First-principles data

Q: What does HSE06 hybrid DFT give for CsZrAsS [R3m, #160]?
A: The magnetic moment is 0.00 μ_B/atom.

Task: estimate the r2SCAN meta-GGA result for Ca3Zn5Ge [C2/m, #12].
Answer: magnetic moment 0.00 μ_B/atom